Calculated properties

Calculations on Pt6NiPdSi8 (platinum nickel palladium silicide) (space group No. 8) with revPBE (remark: doubtful: it includes the strain energy of another functional's geometry) yield a mixing energy relative to Pt3NiSi4 and Pt3PdSi4 in the Pm structure of 2.620 meV atom⁻¹.